Simulation summary

According to HSE06+D3(BJ), P2Te3 in C2/m has a calculated energy band gap of 0.23 eV.
According to HSEsol, Al9Sc2Zr in P-3m1 has a calculated energy band gap of 0.00 eV.
At the DFT (r2SCAN) level, AgAuRb2Te2 in C2/m (with the lattice vectors of Rb2AuAgSe2) shows a calculated energy band gap of 1.48 eV.
According to DFT-PBEsol, Zn2Ni2NbTi in P-3m1 (at p = 5 GPa) has a calculated energy band gap of 0.00 eV.
According to hybrid DFT (HSE06), NaBiHf2O6 in Imm2 has a calculated energy band gap of 4.18 eV.
At the hybrid DFT (HSE06) level, ZnLiAs in P4/nmm shows a calculated energy band gap of 1.47 eV. In experiments on ZnLiAs (F-43m), the band gap is 1.5 eV (direct).
According to DFT (r2SCAN), IrLaNaSr2 in P4/mmm (with the lattice vectors of Sr2CaLaIr) has a calculated energy band gap of 0.00 eV.
At the hybrid DFT (HSE06) level, K2AgSb in Cmcm shows a calculated energy band gap of 1.69 eV.
According to PBEsol+D3(BJ), CdRbP in P-6m2 (with the lattice vectors of CsCdP) (remark: doubtful: the gap is so narrow that the bands may be crossed or inverted) has a calculated energy band gap of 0.11 eV.
At the hybrid DFT (HSE06) level, 33R-SiC (+3% biaxial strain in (0001), no Poisson relaxation) shows a calculated energy band gap of 2.73 eV. Experiment gives unstrained SiC (33R, R3m) a band gap of 3.0 eV (4.2 K).
According to DFT (r2SCAN), CoPt4Ni in P4/mmm has a calculated energy band gap of 0.00 eV.
According to r2SCAN+D3(BJ)-ATM+SOC, Ga2Te3 in I41md (with the lattice vectors of In2Te3) has a calculated energy band gap of 1.08 eV. Experimentally, unstrained Ga2Te3 (sphalerite type, F-43m) has a band gap of 1.1 eV.
According to LMBJ, Zn7CdSe2Te6 in Pmm2 (ε_biax = -1.6% in the (010) plane) has a calculated energy band gap of 2.08 eV.
According to r2SCAN+D3(BJ), Pt2NbSe3Te3 in P3m1 has a calculated energy band gap of 0.00 eV.
At the evGW0@r2SCAN level, SnAl2Te in I-42d shows a calculated energy band gap of 1.73 eV.
At the PBEsol+DMFT level, AlZn2Mn3 in Cmmm shows a calculated energy band gap of 0.00 eV.
According to B1WC, InBPSb in R3m (uniaxial strain ε = -0.5% along [0001]) has a calculated energy band gap of 1.21 eV.
According to LDA+SOC, VNb2Ta4 in Cmmm has a calculated energy band gap of 0.00 eV.
According to WC, CrPbF6 in R-3m has a calculated energy band gap of 0.00 eV.
At the hybrid DFT (HSE06) level, AlBN2 in P-4m2 (at p = 6 GPa) shows a calculated energy band gap of 3.94 eV.
According to hybrid DFT (HSE06), SnCd4Se5 in I4/mmm (uniaxial strain ε = -2% along [110]) has a calculated energy band gap of 0.00 eV.
At the hybrid DFT (HSE06) level, SnPbAgLiS2Se2 in P1 shows a calculated energy band gap of 2.08 eV.
At the DFT-PBEsol level, In3AlAs2Sb2 in Fmm2 shows a calculated energy band gap of 0.00 eV.
According to DFT (r2SCAN), Ag3BaSi in R3m has a calculated energy band gap of 0.00 eV.
At the hybrid DFT (HSE06) level, Cd3Zn3S2Se4 in P3m1 (+0.8% uniaxial strain along [1-100]) shows a calculated energy band gap of 1.77 eV.
At the HISS level, SnCdPb2S4 in Pmm2 shows a calculated energy band gap of 0.27 eV.
According to HISS+SOC, WS2 in P63/mmc (with the lattice vectors of WSe2) has a calculated energy band gap of 0.98 eV. Measurements on WS2 (P63/mmc) find a band gap of 1.3 eV (single crystal, p-type).
At the DSH level, InTlSr2Cl6 in R3 shows a calculated energy band gap of 5.96 eV.
According to HSEsol, Sn5S4Te in C2/m (with the lattice vectors of Pb5S4Te) (remark: doubtful: the gap is so narrow that the bands may be crossed or inverted) has a calculated energy band gap of 0.04 eV.
According to hybrid DFT (HSE06), In2YKI3Cl3 in P1 has a calculated energy band gap of 3.86 eV.
At the HSEsol level, TiSiC2 in P-4m2 (uniaxial strain ε = -0.5% along [110]) shows a calculated energy band gap of 1.54 eV.
At the DFT (r2SCAN) level, Ti2Nb in Fd-3m shows a calculated energy band gap of 0.00 eV. Experiment gives Ti2Nb (phase not stated) a band gap of 0 eV (a metal, no gap).